First-principles data

compound, symmetry, case, theory, remark, ionization potential [eV]
AsO2, -, "substitutional selenium impurity at the oxygen site (site 1 of 3) in a sheet, 1/16 substitution", DFT-r2SCAN, doubtful, 7.8
Cd2HgO3 (cadmium mercury oxide), R-3m, "(10-10) surface, slab thickness = 5.9 Å", HLE17, -, 6.3
K2CuCoH6, P-3m1, "(11-20) surface, 11.1 Å film", DFT-r2SCAN, -, 3.1
Ca4N2BrI, R-3m, "(11-20) surface, 9.3 Å film", r²SCAN+rVV10+SOC, -, 3.5
Ba2Hf3O8, C2/m, "(110) surface, 17.1 Å film", DFT-r2SCAN, -, 5.1
GeMnO3(001) surface, C2/c, slab thickness = 5.2 Å, DFT-HSE06, not the ground state, 6.2
Zn5Se3Te2, R3m, "(11-20) surface, 4.1 Å film", vdW-DF, -, 5.6
Ge5Si(100) surface, P2_1/m, 13.8 Å film with H-terminated surfaces, MS1, -, 4.7
AsCa2MgSb(100) surface, Cmc2_1, slab thickness = 8.8 Å, r²SCAN+D3(BJ), -, 3.9
FLaS(11-20) surface, P-6m2, slab thickness = 4.1 Å, DFT-HSE06, -, 7.4
AsCsH(010) surface, C2/m, slab thickness = 11.3 Å, HSEsol, -, 2.4
Li2PtF6 (lithium platinum fluoride), P4_2/mnm, "(100) surface, slab thickness = 7.0 Å", mTASK, -, 7.8